First-principles data

Within PBEsol on HSE06 geometries, a nearest-neighbor Zn$_\text{In}$–Hf$_\text{In}$ pair in bixbyite In$_2$O$_3$ (charge +1, spin 1/2, on the In site with 6 O at a mean 2.19 Å and the In site with 6 O at a mean 2.19 Å, about C1 symmetry, nucleus: In with 6 O at 2.12 to 2.43 Å, 2.43 Å from the atom with the most spin) (remark: a lower, rearranged state exists; the isotropic part lacks core polarization) is found to have an A$_{iso}$(¹¹⁵In) of -96.5 MHz and a ¹¹⁵In anisotropic HF coupling A$_{aniso}$ (A∥ = A$_{iso}$ + 2A_aniso) of 1.48 MHz.